Simulation summary

BiSbV2O8 (space group P422, tetragonal) by GGA-PBEsol (remark: doubtful: the cell and its end members may not have kept one structure) → excess enthalpy over a mechanical mixture of P4/nbm BiVO4 and P4/nbm SbVO4 3.749 meV per atom